| formula | symmetry | theory | r2SCAN band gap without spin-orbit coupling [eV] |
|---|---|---|---|
| AgInSiS4 | I-4 | r2SCAN meta-GGA | 2.23 |
| Ba2CaIn2As4 | C2/m | r2SCAN meta-GGA | 0.48 |
| BaPdThSe3 | Cmcm, No. 63 | r2SCAN meta-GGA | 1.04 |
| C2H6BF4N5 | P-1, No. 2 | r2SCAN meta-GGA | 4.72 |